{"formula": "AgNiPt4", "sg": "P4/mmm", "xc": "GGA-PBEsol", "elastic stiffness coefficient c13 [GPa]": 194.7, "elastic stiffness coefficient c33 [GPa]": 283.6, "elastic stiffness coefficient c44 [GPa]": 89.82, "maximum spin magnetic moment on a single atom [μB]": 0.730, "VRH Poisson's ratio": 0.352, "polycrystalline longitudinal sound velocity [km/s]": 4.341}
{"formula": "Cu2GeMgTe4", "sg": "I-42m", "xc": "GGA-PBEsol", "elastic stiffness coefficient c13 [GPa]": 42.81, "elastic stiffness coefficient c33 [GPa]": 66.07, "elastic stiffness coefficient c44 [GPa]": 25.96, "VRH Poisson's ratio": 0.332}